Calculated properties

[a mean-field microkinetic model on optB88-vdW//rev-vdW-DF2 (worse than guessing on published processes)] thermal ALD of CoSi2 on Si-terminated CoSi2(111) using Co(CO)3(NO), SiHCl3 and H2 in sequence, doses: 10 Pa for 2 s then 100 Pa for 10 s then 100 Pa for 10 s, with 5 s purges (remark: this model missed its lab check; the model has no sink for the precursor's carbon, so any that stays limits growth; some by-products' volatility is assumed; no growth of CoSi2, with solid Si3N4 favoured; that may be false, as this functional puts deposition too far uphill; not yet steady): net Co GPC at 200 °C = 0.00 atoms/nm², net Si GPC at 200 °C = 0.00 atoms/nm²
[a mean-field microkinetic model on rev-vdW-DF2 (worse than guessing on published processes)] CpCo(CO)2/purge/SiH3CH3/purge sequence for thermal CoSi ALD on the Co/Si-terminated CoSi(100) substrate, doses: 10 Pa for 2 s then 100 Pa for 10 s, with 5 s purges (remark: this model missed its lab check; growth from the precursor alone may be false; the model has no sink for the precursor's carbon, so any that stays limits growth; no growth of CoSi, with solid C favoured; that may be false, as this functional puts deposition too far uphill; not yet steady): net Co GPC at 300 °C = 0.0058 atoms/nm², net Si GPC at 300 °C = 0.012 atoms/nm²
[a mean-field microkinetic model on RPBE//rev-vdW-DF2 (worse than guessing on published processes)] Co growth on Co(0001) by thermal ALD, half-cycle A: Co(CO)3(NO), half-cycle B: H2O, doses: 10 Pa for 2 s then 100 Pa for 10 s, with 5 s purges (remark: this model missed its lab check; the model has no sink for the precursor's carbon, so any that stays limits growth; no growth of Co; that may be false, as this functional puts deposition too far uphill): net Co GPC at 100 °C = 0.00 atoms/nm²